First-principles data

Li2Ba2SbBi (P-6m2), +4.5% shear strain between [0001] and [11-20] by HSEsol → calculated smallest direct gap 1.220 eV
Sr2Cu2CdGe3 (Amm2) by PET-OMAD-S (machine-learned potential) → volume 21.2 Å³/atom
Mn2FeAl3 (P4/mmm), under biaxial strain of -2% in the (001) plane by SOGGA → net magnetic moment 0.00 μB/atom
Co3Ni2 (P4/mmm), +1.5% biaxial strain in the (110) plane by HSE03 → density of states within about 0.2 eV of the Fermi level 0.462 states/eV per atom, spin polarisation near the Fermi level -53.78 %, largest spin moment on one atom 2.128 μB
Zn4HgS2Te3 (Cm) by HSE06 → mean distance from the Zn site to its 4 nearest neighbours 2.553 Å
Tl2MnSiS4 (I-42m) by SevenNet-l3i5 (machine-learned potential) → highest zone-centre vibration of the computed cell 491.1 cm⁻¹
ZrTeSe (P-3m1) by r2SCAN+D3(BJ) → density of states within about 0.4 eV of the Fermi level 0.236 states/eV per atom, shear modulus (Hill average) 20.82 GPa, Young's modulus (Hill average) 50.73 GPa, elastic constant C11 90.04 GPa, elastic constant C12 18.50 GPa, elastic constant C13 10.56 GPa
SrPt4Bi6 (C2/c) by r2SCAN → density 11.70 g/cm³, mean distance to the nearest neighbour 2.772 Å, lattice constant a 9.598 Å, lattice constant b 9.304 Å, lattice constant c 13.49 Å, β of the conventional cell 91.49 °
AuIn2 (Pnma), -1.6% biaxial strain in the (100) plane by r2SCAN (remark: doubtful) → density of states within about 0.4 eV of the Fermi level 0.354 states/eV per atom
Sn2Pb3STe4 (C2/m) by SevenNet-l3i5 (machine-learned potential) → lowest optical phonon at the zone centre (negative if imaginary) -42.87 cm⁻¹
MnNi5Al (P4/mmm) by TM (remark: not the ground state) → density of states within about 0.4 eV of the Fermi level 1.040 states/eV per atom, largest spin moment on one atom 2.919 μB
NbPtS3Se (P3m1) by PBEsol+DMFT → calculated band gap 0.00 eV
CoIn6 (P4/mmm), +1% axial strain in the [100] direction by PBEsol → density of states within about 0.2 eV of the Fermi level 0.621 states/eV per atom, energy relative to the unstrained cell 0.652 meV/atom, uniaxial stress, positive in tension 0.747 GPa
CaY2Au2AgIn3 (Amm2) by r2SCAN → density of states within about 0.4 eV of the Fermi level 0.432 states/eV per atom
Al5P2AsSb2 (Cc) by PET-OMAD-S (machine-learned potential) → longitudinal speed of sound in a polycrystal 5.569 km/s, transverse speed of sound in a polycrystal 3.108 km/s, elastic Debye temperature 357.1 K
VFe8 (I4/mmm), -1.5% biaxial strain in the (001) plane by PBEsol (remark: doubtful) → calculated band gap 0.00 eV